According to r2SCAN, In₂Ti₂O₇ (C2/m, No. 12) (-1% biaxial strain in the (001) plane) has an average volume per atom of 13.6 Å^3/atom.
At the SG4 level, Lu₂Sn (P6₃/mmc, No. 194) shows an average volume per atom of 24.9 Å^3/atom.
According to PBEsol, Ba2ScAsS2O4 (I4/mmm) has a directionally averaged hole effective mass (harmonic mean) of 0.633 m0 and an ω_max(Γ) of the simulation cell of 534.9 cm-1.
According to r2SCAN, InAl3N2Sb2 (Cm) has a calculated bandgap energy of 0.00 eV.
According to SOGGA11-X, LiInTe₂ (P3̄m1, No. 164) (+1.5% uniaxial strain along [11-20]) has a calculated bandgap energy of 2.22 eV. In the lab, unstrained LiInTe2 (tetragonal, I-42d) shows a band gap of 1.5 eV (direct).
At the r2SCAN level, TaPt (Cmcm) shows an average volume per atom of 16.6 Å^3/atom.
According to HSE06, Tl₃SO₄F (P4̄3m, No. 215) (remark: without LO-TO splitting) has a maximum zone-center phonon frequency (no LO-TO splitting) of 1055 cm-1.
At the r²SCAN+D3(BJ)-ATM level, BaHfAs₂O₈ (C2/m, No. 12) shows a formation enthalpy of -2.44 eV/atom.
According to G0W0+BSE, SiSSe (Ima2, No. 46) has an EB of the lowest-lying direct exciton of 1.052 eV and a n at 589 nm including e–h interaction of 2.070.
According to OFR2, Ag₂Au (I4/mmm, No. 139) (on the lattice of Pd2Au) has a density of states within about 0.2 eV of the Fermi energy of 0.266 states/eV per atom and a ⟨vF⟩ of 12.01 10⁵ m/s.
According to r2SCAN, LiCu2BiS4 (I-42m) has a lowest zone-centre optic mode frequency (negative when imaginary) of 71.06 cm-1.
At the MS-PBEl level, Ca₄MgTe₂S₃ (Imm2, No. 44) (remark: doubtful: the cell and its end members may not have kept one structure) shows an enthalpy of mixing ΔH_mix from the Immm end members Ca₄MgS₅ and Ca₄MgTe₅ of 75.14 meV atom⁻¹.
According to r2SCAN, PdCu₄Sn (F4̄3m, No. 216) has a formation enthalpy of -0.06 eV/atom.
According to PBEsol, Al₂SSe₂ (C2/m, No. 12) has a formation enthalpy of -0.90 eV/atom.
At the PBEsol+DMFT level, Cs2Na2TiTe4 (C222) shows a maximum dynamically screened moment of a d shell in the paramagnetic state of 0.000 μB and a largest unscreened (instantaneous) d-shell local moment of 1.542 μB.
At the PET-OMAD-S (machine-learned potential) level, Rh₂IrAl₃ (P4/mmm, No. 123) shows a C44 of 118.6 GPa, a Voigt-Reuss-Hill Poisson ratio ν_VRH of 0.280, a longitudinal acoustic velocity (polycrystalline average) of 5.828 km/s, an isotropic aggregate VS of 3.224 km/s and a θD from the mean sound velocity of 452.7 K.